Relaxed structures from a DFT study of an S vacancy near the interface of amorphous Al2O3 on monolayer MoS2

They can include metastable forms and reference structures, such as a clean host or a free molecule. Learned potentials proposed many of the starting structures, and made any amorphous part.

A reaction's end (Al60H10Mo16O94S31, charge +2), relaxed in r2SCAN+rVV10:
211
Lattice="12.6898 0 0 0 10.9897 0 0 0 19.6064" pbc="T T T"
S 3.887 6.874 1.424
S 3.875 1.396 1.537
S 5.484 4.142 1.493
S 2.28 4.157 1.534
S 0.712 6.86 1.503
S 7.055 6.854 1.489
S 2.315 9.636 1.501
S 5.446 9.635 1.491
S 8.642 9.634 1.542
S 0.693 1.399 1.644
S 7.053 1.393 1.553
S 10.23 1.386 1.578
S 8.648 4.124 1.564
S 11.819 4.128 1.576
S 10.224 6.878 1.56
S 11.79 9.631 1.57
Mo 2.351 6.007 3.02
Mo 5.425 5.986 3.002
Mo 3.887 8.649 3.001
Mo 7.023 8.697 3.05
Mo 2.313 0.461 3.108
Mo 5.454 0.47 3.087
Mo 8.626 0.466 3.115
Mo 11.803 0.456 3.143
Mo 7.039 3.229 3.106
Mo 10.228 3.222 3.136
Mo 3.884 3.254 3.074
Mo 8.626 5.962 3.102
Mo 11.821 5.973 3.112
Mo 0.728 8.694 3.064
Mo 10.215 8.71 3.116
Mo 0.728 3.246 3.156
S 3.89 1.406 4.639
S 2.366 4.244 4.625
S 5.426 4.217 4.614
S 0.803 6.89 4.614
S 6.96 6.884 4.6
S 2.35 9.524 4.588
S 5.422 9.56 4.595
S 8.597 9.607 4.649
S 0.73 1.377 4.673
S 7.025 1.387 4.658
S 10.212 1.374 4.68
S 8.62 4.141 4.671
S 11.819 4.157 4.657
S 10.215 6.886 4.655
S 11.829 9.592 4.664
H 4.223 6.485 6.127
H 4.073 7.214 6.181
H 1.758 10.642 6.583
H 8.241 7.092 6.769
H 9.099 2.469 7.225
H 3.207 2.436 7.262
O 2.224 2.732 7.272
O 11.275 3.68 7.301
O 2.223 10.979 7.358
O 10.479 9.281 7.626
O 4.665 2.141 7.733
O 11.581 6.728 7.663
O 8.447 7.01 7.71
O 12.297 0.759 7.776
O 0.691 9.02 7.816
O 9.438 1.863 7.892
O 6.573 4.671 7.986
O 1.002 5.46 8.018
Al 1.314 1.407 8.134
O 3.774 4.881 8.091
Al 11.931 5.047 8.105
Al 11.295 2.206 8.222
Al 10.155 7.683 8.181
Al 11.941 10.004 8.186
Al 0.723 7.272 8.282
O 2.655 7.686 8.309
Al 5.177 3.712 8.386
Al 2.104 4.139 8.431
O 4.471 9.994 8.42
Al 2.481 9.492 8.454
Al 7.051 6.185 8.615
O 5.542 7.236 8.592
Al 5.096 0.718 8.675
Al 3.878 6.513 8.756
O 6.76 1.189 9.099
O 0.436 2.863 9.055
Al 8.467 1.547 9.372
Al 5.457 8.831 9.375
O 2.288 1.205 9.603
O 11.482 4.986 9.835
O 10.023 7.38 9.888
O 10.867 2.08 9.979
O 0.169 7.445 9.976
O 11.954 10.035 9.975
O 9.3 0.188 10.139
O 2.512 3.845 10.128
O 5.158 3.487 10.174
O 6.822 9.464 10.237
O 2.095 9.774 10.214
O 7.53 6.306 10.316
O 4.782 0.664 10.477
O 3.606 6.258 10.508
Al 1.474 2.461 10.589
O 7.934 2.701 10.63
Al 11.605 3.491 10.747
Al 11.144 0.413 10.798
Al 11.45 6.575 10.753
Al 3.055 0.275 10.937
Al 6.12 2.029 10.858
O 4.582 8.667 10.896
Al 0.521 8.972 10.893
Al 3.886 4.546 11.09
Al 8.167 10.243 11.07
O 0.135 1.004 11.347
Al 8.844 7.296 11.317
Al 3.353 7.648 11.634
O 0.372 3.345 11.788
Al 6.743 5.742 11.785
O 9.093 8.982 11.849
Al 5.556 10.059 11.75
O 6.974 0.302 11.984
O 2.519 1.781 12.104
Al 8.719 3.257 12.077
O 10.42 3.714 12.061
O 10.157 6.396 12.1
O 1.694 8.05 12.122
O 12.481 5.819 12.226
O 5.225 5.072 12.263
O 11.979 8.534 12.281
O 3.841 10.476 12.409
O 10.579 10.967 12.48
O 5.784 2.401 12.619
O 2.775 4.489 12.617
O 7.608 4.455 12.703
O 7.64 6.938 12.741
Al 0.694 1.635 12.898
Al 10.493 9.246 13.036
Al 0.907 4.539 13.067
Al 10.843 5.12 13.116
Al 0.392 7.285 13.114
O 8.732 1.928 13.204
O 6.123 9.139 13.198
O 3.933 7.227 13.319
Al 6.993 1.367 13.619
Al 3.123 2.818 13.587
Al 10.233 1.175 13.698
Al 5.992 3.943 13.683
O 1.336 0.136 13.786
Al 3.075 10.928 13.867
Al 3.287 5.7 14.017
O 11.923 1.662 14.056
O 1.385 2.967 14.102
Al 7.996 5.882 14.123
O 1.466 5.989 14.125
Al 4.827 8.492 14.175
O 12.087 4.468 14.289
O 9.543 4.991 14.332
O 4.242 4.003 14.469
O 9.375 8.771 14.47
O 3.658 1.411 14.643
O 12.007 7.26 14.638
O 6.872 0.026 14.799
O 6.783 2.741 14.823
O 6.446 5.384 14.82
Al 7.41 9.247 14.761
O 3.562 9.59 14.927
O 11.63 9.854 14.856
Al 0.161 0.082 15.08
O 9.703 0.546 15.207
Al 12.502 2.951 15.363
O 5.943 8.349 15.509
Al 12.662 5.761 15.649
O 8.347 6.725 15.743
O 3.538 5.969 15.829
Al 10.025 7.247 15.771
Al 9.827 4.477 16.04
Al 12.452 8.488 15.956
Al 9.947 9.916 16.011
O 0.408 1.41 16.246
O 10.714 2.943 16.202
Al 4.351 4.444 16.233
O 1.034 9.766 16.236
Al 3.999 1.558 16.395
O 10.928 5.802 16.408
O 8.165 9.751 16.438
O 0.592 4.23 16.456
Al 2.784 9.636 16.505
Al 6.983 0.147 16.645
Al 6.944 2.884 16.589
Al 7.003 5.646 16.613
O 0.882 7.129 16.598
Al 9.769 1.524 16.666
O 3.275 3.135 16.818
O 8.255 4.267 16.787
O 10.821 8.479 16.757
O 5.653 1.441 16.883
O 8.083 1.566 17.139
O 5.826 4.215 17.066
Al 2.542 6.727 17.125
O 2.936 0.314 17.186
Al 5.478 8.204 17.2
O 3.546 8.258 17.335
O 10.508 0.129 17.466
Al 1.878 3.935 17.601
Al 1.273 0.873 17.659
O 6.234 6.783 17.715
O 5.86 9.922 17.688
H 11.232 0.009 18.099
O 2.475 5.411 18.243
H 5.262 10.408 18.266
O 1.422 2.46 18.542
H 0.382 9.943 18.701
O 0.373 10.899 18.783
H 0.911 2.486 19.363

A reaction's end (Al60H10Mo16O94S31, charge +2), relaxed in HSE06+D3(BJ):
211
Lattice="12.6898 0 0 0 10.9897 0 0 0 19.6064" pbc="T T T"
S 0.581 6.95 1.537
S 3.759 6.978 1.528
S 2.191 9.741 1.546
S 0.548 1.514 1.647
S 3.736 1.524 1.6
S 6.905 1.518 1.615
S 10.078 1.494 1.601
S 8.486 4.229 1.619
S 11.673 4.229 1.594
S 2.139 4.257 1.588
S 5.333 4.259 1.635
S 6.878 6.952 1.593
S 10.067 6.977 1.585
S 8.486 9.735 1.585
S 11.648 9.731 1.581
S 5.297 9.752 1.564
Mo 2.156 0.572 3.123
Mo 5.312 0.584 3.139
Mo 8.49 0.574 3.138
Mo 11.664 0.566 3.136
Mo 10.091 3.325 3.148
Mo 2.183 6.086 3.08
Mo 5.268 6.096 3.134
Mo 8.488 6.065 3.142
Mo 11.679 6.071 3.11
Mo 0.588 8.796 3.067
Mo 3.749 8.788 3.078
Mo 6.883 8.809 3.108
Mo 10.078 8.811 3.125
Mo 6.918 3.333 3.184
Mo 0.571 3.351 3.166
Mo 3.717 3.363 3.155
H 3.785 6.96 4.079
S 0.615 6.997 4.62
S 2.168 9.665 4.593
S 5.291 9.7 4.644
S 11.696 9.704 4.644
S 0.565 1.484 4.674
S 3.711 1.488 4.668
S 6.912 1.467 4.693
S 10.089 1.479 4.677
S 8.524 4.244 4.705
S 2.161 4.32 4.673
S 11.67 4.271 4.668
S 6.891 7.021 4.661
S 10.096 6.989 4.66
S 8.484 9.721 4.662
S 5.29 4.104 4.813
H 5.263 5.517 5.027
H 1.661 10.539 6.677
H 8.269 7.076 6.796
H 3.239 2.376 7.297
H 9.186 2.513 7.323
O 2.262 2.665 7.289
O 11.319 3.598 7.334
O 2.223 10.903 7.366
O 10.524 9.191 7.615
O 4.708 2.09 7.737
O 11.615 6.641 7.669
O 8.474 6.95 7.726
O 12.335 0.688 7.808
O 0.715 8.947 7.822
O 9.476 1.819 7.919
O 6.571 4.638 7.952
O 1.036 5.391 8.027
O 3.796 4.83 8.089
Al 11.968 4.965 8.128
Al 1.351 1.343 8.166
Al 10.202 7.612 8.192
Al 11.959 9.925 8.212
Al 11.344 2.138 8.257
Al 0.744 7.199 8.288
O 2.692 7.622 8.275
Al 5.201 3.659 8.405
O 4.5 9.953 8.413
Al 2.128 4.066 8.459
Al 2.503 9.425 8.464
Al 7.066 6.131 8.617
O 5.558 7.188 8.571
Al 5.124 0.673 8.697
Al 3.899 6.454 8.769
O 6.79 1.147 9.113
O 0.496 2.8 9.073
Al 8.502 1.482 9.388
Al 5.474 8.783 9.366
O 2.346 1.145 9.613
O 11.533 4.914 9.854
O 10.061 7.287 9.889
O 10.936 2.007 10.008
O 0.205 7.374 9.979
O 11.987 9.956 9.986
O 9.34 0.13 10.138
O 2.559 3.781 10.142
O 5.206 3.435 10.179
O 6.841 9.419 10.215
O 2.13 9.701 10.213
O 7.55 6.241 10.309
O 4.82 0.598 10.491
O 3.637 6.204 10.513
Al 1.526 2.389 10.612
O 7.984 2.649 10.628
Al 11.235 0.35 10.813
Al 11.664 3.424 10.767
Al 11.49 6.504 10.759
Al 3.085 0.2 10.937
Al 6.17 1.974 10.857
O 4.61 8.611 10.883
Al 0.553 8.906 10.889
Al 8.195 10.183 11.045
Al 3.928 4.488 11.093
Al 8.882 7.216 11.31
O 0.214 0.929 11.362
Al 3.38 7.603 11.63
Al 5.593 10.013 11.729
O 0.426 3.285 11.803
Al 6.784 5.676 11.785
O 9.115 8.912 11.813
O 7.018 0.248 11.963
O 2.574 1.721 12.12
Al 8.77 3.192 12.076
O 10.466 3.654 12.062
O 10.202 6.339 12.104
O 1.72 7.989 12.117
O 12.519 5.754 12.228
O 5.266 5.017 12.261
O 12.01 8.462 12.274
O 3.869 10.402 12.403
O 10.632 10.889 12.475
O 5.845 2.344 12.608
O 2.817 4.433 12.619
O 7.654 4.39 12.691
O 7.688 6.865 12.728
Al 0.739 1.579 12.902
Al 10.508 9.164 12.98
Al 0.95 4.481 13.069
Al 10.893 5.058 13.108
Al 0.425 7.221 13.105
O 8.791 1.857 13.19
O 6.165 9.094 13.168
O 3.965 7.183 13.309
Al 7.047 1.313 13.597
Al 3.16 2.768 13.585
Al 10.289 1.101 13.684
Al 6.043 3.879 13.666
O 1.385 0.091 13.804
Al 3.119 10.891 13.854
Al 3.332 5.647 13.996
O 11.97 1.602 14.057
O 1.429 2.913 14.105
Al 8.049 5.811 14.104
O 1.508 5.934 14.112
Al 4.867 8.46 14.138
O 12.134 4.412 14.285
O 9.592 4.918 14.313
O 4.295 3.944 14.447
O 9.435 8.715 14.434
O 3.709 1.365 14.63
O 12.049 7.208 14.63
Al 7.443 9.209 14.723
O 6.836 2.684 14.801
O 6.499 5.318 14.804
O 6.917 10.971 14.771
O 3.608 9.55 14.909
O 11.691 9.809 14.891
Al 0.21 0.039 15.088
O 9.757 0.488 15.193
Al 12.547 2.899 15.356
O 5.986 8.3 15.466
Al 0.019 5.71 15.632
O 8.412 6.655 15.711
Al 10.086 7.188 15.732
O 3.583 5.899 15.808
Al 12.495 8.442 15.948
Al 9.877 4.423 16.019
Al 9.995 9.851 15.977
O 10.761 2.889 16.195
Al 4.423 4.389 16.196
O 0.455 1.364 16.252
O 1.085 9.718 16.259
Al 4.06 1.51 16.372
O 0.642 4.179 16.444
O 10.978 5.744 16.387
O 8.213 9.69 16.394
Al 2.835 9.586 16.483
Al 7.044 0.092 16.602
Al 9.816 1.466 16.642
Al 6.999 2.827 16.56
Al 7.062 5.587 16.584
O 0.931 7.079 16.576
O 10.857 8.413 16.741
O 3.343 3.089 16.799
O 8.308 4.209 16.77
O 5.708 1.379 16.863
O 5.884 4.155 17.047
O 8.132 1.511 17.113
Al 2.59 6.671 17.092
O 2.999 0.265 17.169
Al 5.539 8.147 17.152
O 3.598 8.201 17.301
O 10.536 0.078 17.466
Al 1.343 0.827 17.645
Al 1.944 3.891 17.567
O 6.289 6.729 17.675
O 5.925 9.857 17.667
H 11.273 10.969 18.077
O 2.514 5.369 18.226
H 5.293 10.357 18.185
O 1.512 2.419 18.534
H 0.424 9.933 18.655
O 0.466 10.875 18.808
H 0.931 2.452 19.301

A reaction's end (Al60H10Mo16O94S31, charge +2), relaxed in HSE06+D3(BJ):
211
Lattice="12.6898 0 0 0 10.9897 0 0 0 19.6064" pbc="T T T"
S 3.878 6.9 1.528
S 7.044 6.879 1.55
S 3.869 1.43 1.596
S 7.045 1.427 1.605
S 10.223 1.416 1.623
S 2.271 4.186 1.594
S 5.479 4.176 1.557
S 8.641 4.154 1.615
S 11.813 4.156 1.628
S 0.709 6.88 1.565
S 10.22 6.905 1.609
S 2.315 9.666 1.559
S 5.435 9.667 1.55
S 8.633 9.662 1.591
S 11.792 9.657 1.614
S 0.69 1.431 1.679
Mo 2.301 0.493 3.142
Mo 5.451 0.502 3.125
Mo 8.622 0.496 3.142
Mo 3.875 3.282 3.117
Mo 7.035 3.258 3.144
Mo 2.327 6.022 3.085
Mo 5.434 6.004 3.065
Mo 8.624 5.992 3.135
Mo 11.812 5.999 3.147
Mo 0.721 8.722 3.098
Mo 3.878 8.699 3.06
Mo 7.017 8.729 3.086
Mo 10.21 8.739 3.14
Mo 11.798 0.486 3.163
Mo 10.221 3.249 3.166
Mo 0.717 3.267 3.189
S 2.345 4.249 4.646
S 5.427 4.231 4.636
S 0.777 6.921 4.633
S 6.975 6.918 4.617
S 2.331 9.568 4.604
S 5.427 9.605 4.615
S 0.714 1.401 4.677
S 3.88 1.431 4.653
S 7.028 1.415 4.669
S 10.208 1.399 4.686
S 8.621 4.171 4.682
S 11.808 4.182 4.67
S 10.212 6.919 4.662
S 8.598 9.639 4.659
S 11.819 9.625 4.668
H 4.2 6.523 6.096
H 3.997 7.237 6.166
H 1.602 10.585 6.668
H 8.195 7.134 6.788
H 3.193 2.436 7.286
H 9.121 2.582 7.309
O 2.213 2.724 7.276
O 11.268 3.672 7.302
O 2.168 10.957 7.349
O 10.467 9.255 7.597
O 4.65 2.147 7.733
O 11.559 6.708 7.661
O 8.415 7.013 7.716
O 12.278 0.751 7.783
O 0.659 9.01 7.813
O 9.423 1.897 7.909
O 6.528 4.689 7.975
O 0.982 5.454 8.02
Al 1.299 1.402 8.145
O 3.741 4.884 8.098
Al 11.917 5.035 8.117
Al 11.299 2.21 8.242
Al 10.141 7.676 8.182
Al 11.903 9.989 8.198
Al 0.695 7.264 8.289
O 2.628 7.687 8.303
Al 5.148 3.717 8.398
Al 2.074 4.126 8.448
O 4.439 10.009 8.412
Al 2.448 9.491 8.467
Al 7.012 6.191 8.618
O 5.504 7.246 8.587
Al 5.067 0.731 8.691
Al 3.844 6.512 8.768
O 0.431 2.859 9.043
O 6.733 1.204 9.105
Al 8.443 1.55 9.378
Al 5.414 8.842 9.37
O 2.282 1.207 9.6
O 11.466 4.976 9.838
O 9.998 7.357 9.88
O 10.876 2.076 9.992
O 0.139 7.439 9.973
O 11.925 10.022 9.971
O 9.279 0.196 10.129
O 2.486 3.84 10.136
O 5.137 3.488 10.175
O 6.78 9.481 10.217
O 2.064 9.771 10.212
O 7.495 6.307 10.311
O 4.758 0.659 10.484
O 3.575 6.261 10.511
Al 1.451 2.448 10.597
O 7.92 2.712 10.622
Al 11.424 6.57 10.749
Al 11.167 0.414 10.8
Al 11.587 3.493 10.765
Al 3.023 0.269 10.933
Al 6.106 2.035 10.852
O 4.545 8.673 10.884
Al 0.489 8.972 10.884
Al 8.135 10.25 11.043
Al 3.861 4.544 11.085
O 0.148 0.995 11.347
Al 8.818 7.286 11.307
Al 3.317 7.659 11.626
Al 5.529 10.076 11.729
O 0.354 3.349 11.789
Al 6.719 5.744 11.782
O 9.056 8.98 11.812
O 6.954 0.312 11.96
O 2.504 1.784 12.109
Al 8.698 3.258 12.072
O 10.393 3.721 12.057
O 10.137 6.403 12.092
O 1.657 8.049 12.108
O 12.452 5.816 12.216
O 5.2 5.078 12.254
O 11.948 8.53 12.267
O 3.807 10.473 12.399
O 10.567 10.958 12.464
O 5.778 2.407 12.603
O 2.751 4.492 12.612
O 7.586 4.456 12.689
O 7.623 6.933 12.726
Al 0.672 1.641 12.89
Al 10.451 9.234 12.987
Al 0.883 4.542 13.058
Al 10.824 5.126 13.102
Al 0.36 7.283 13.094
O 8.722 1.924 13.186
O 6.098 9.156 13.168
O 3.899 7.242 13.306
Al 6.979 1.378 13.594
Al 3.091 2.83 13.577
Al 10.22 1.167 13.675
Al 5.973 3.943 13.661
O 1.315 0.153 13.791
Al 3.05 10.954 13.848
O 11.902 1.665 14.046
Al 3.263 5.707 13.992
O 1.358 2.975 14.093
Al 7.978 5.877 14.102
O 1.44 5.995 14.102
Al 4.797 8.521 14.135
O 12.064 4.474 14.274
O 9.524 4.99 14.309
O 4.224 4.005 14.443
O 9.364 8.775 14.432
O 3.636 1.428 14.625
O 11.981 7.268 14.617
Al 7.37 9.271 14.719
O 6.846 0.045 14.767
O 6.767 2.748 14.797
O 6.428 5.382 14.8
O 3.536 9.612 14.902
O 11.62 9.867 14.865
Al 0.139 0.098 15.074
O 9.689 0.548 15.182
Al 12.477 2.96 15.345
O 5.915 8.363 15.464
Al 12.639 5.771 15.622
O 8.339 6.718 15.711
Al 10.013 7.251 15.726
O 3.51 5.959 15.804
Al 12.425 8.502 15.933
Al 9.806 4.487 16.014
Al 9.921 9.912 15.97
O 0.381 1.423 16.24
O 10.688 2.951 16.183
Al 4.348 4.449 16.194
O 1.011 9.779 16.243
Al 3.986 1.571 16.368
O 0.57 4.239 16.433
O 10.908 5.808 16.38
O 8.141 9.754 16.389
Al 2.761 9.647 16.475
Al 6.971 0.154 16.598
Al 9.745 1.528 16.632
Al 6.928 2.89 16.555
Al 6.989 5.65 16.581
O 0.86 7.14 16.565
O 10.79 8.478 16.729
O 3.269 3.15 16.797
O 8.237 4.272 16.765
O 5.635 1.442 16.858
O 5.812 4.217 17.041
O 8.062 1.573 17.106
Al 2.517 6.732 17.088
Al 5.465 8.209 17.15
O 2.921 0.327 17.162
O 3.524 8.264 17.294
O 10.466 0.139 17.455
Al 1.264 0.888 17.638
Al 1.868 3.953 17.562
O 6.214 6.791 17.671
O 5.851 9.92 17.66
H 11.205 0.038 18.063
O 2.436 5.43 18.22
H 5.227 10.418 18.19
O 1.425 2.481 18.527
H 0.358 9.987 18.661
O 0.387 10.933 18.795
H 0.86 2.527 19.302
